Calculated properties

## ZnO, V_Zn-S_O complex, Cs-symmetric defect, net charge -2
RPBE at r2SCAN's lattice results
mean distance from S to 3 Zn neighbours (for the defect's S): 2.239 Å